First-principles data

formula	case	functional	remark	transition-state energy relative to the separated reactants [eV]	energy barrier with respect to the adsorbed state [eV]	energy of the adsorbed products relative to the separated reactants [eV]	overall energy change of reaction from isolated reactants to isolated products [eV]
amorphous SiO2 with 4.1 OH/nm²	reaction O-[C4H12NSi]* + WCl5 → O-WCl4* + [C4H12NSi]Cl at a full inhibitor layer of bis(dimethylamino)dimethylsilane (bound by SiMe2(NMe2)2 + H* → SiC4H12N* + C2H7N; 2.1 per nm²), 1.45 nm² surface unit cell	rev-vdW-DF2//r²SCAN+rVV10	not checked against measurements; one patch of a glass that a learned potential made; the slab has a lower form	1.94	2.89	0.39	0.24